We ran HSE on a nearest-neighbor Cd_{Ga}–F_{N} pair in wurtzite GaN (P6₃mc) (charge 0, spin 1/2, about C1 symmetry, nucleus: Ga with 4 N at 1.93 to 1.96 Å, 3.12 Å from the atom with the most spin) (remark: this charge is never the stable one; the isotropic part lacks core polarization) and found that its isotropic hf interaction constant a of ⁶⁹Ga is 80.7 MHz and its ⁶⁹Ga anisotropic hyperfine parameter b (A∥ = a + 2b) is 3.51 MHz.